| compound | symmetry | system | theory | remark | result |
|---|---|---|---|---|---|
| monoclinic MgCdZn₂Se₄ | Cm | - | r²SCAN | doubtful: it includes the strain energy of another functional's geometry | energy of formation -1.0 eV per atom |
| trigonal ScAlP₂ | P3m1 | - | LDA | - | elastic Debye temperature 303.8 K |
| La4N3F3 | P2/m | -1.5% biaxial strain in the (001) plane | r²SCAN | - | mean electron mass 0.67 electron masses |
| monoclinic SnSi₅Ge₆ | Pm | [010], [100] shear strain component = +5.4% | HSE06 | - | calculated smallest direct gap 0.793 eV |